1. interstitial H near the interface of amorphous Al2O3 on amorphous InGaZnO4, 0.5 Å into the amorphous InGaZnO4 from interface 1, bonded to 1 O at charge +1, bonded to 1 Ga + 1 Zn at charge -1: TASK (remark: one site in one model; a metastable level in HSE06; the same calculation in HSE06 missed its lab check) (0/-1) charge transition level above the a-InGaZnO$_{4}$ VBM 0.74 eV
2. B on the Si site near the a-SiO$_{2}$/a-InGaZnO$_{4}$ heterointerface (interface model 2), depth in a-SiO$_{2}$ = 3.0 Å, relative to interface 1: HISS (remark: one site in one model; includes a wider rearrangement of the stack; the same calculation in HSE06 missed its lab check) (0/-1) charge transition level above the a-InGaZnO$_{4}$ VBM 1.40 eV
3. Sn substituting for Ga, with H added, near the a-HfO$_{2}$/a-InGaZnO$_{4}$ interface, depth in a-InGaZnO$_{4}$ = 6.2 Å, relative to interface 1: HSE (remark: one site in one model; a metastable level; the glass itself may hold the carrier; this method missed its lab check) (+1/0) charge transition level above the a-InGaZnO$_{4}$ VBM 2.33 eV